BaAg6F12 in R-3m by r2SCAN shifted to the HSE06 gap => direct contribution to the absorption coefficient at 589 nm 26 per μm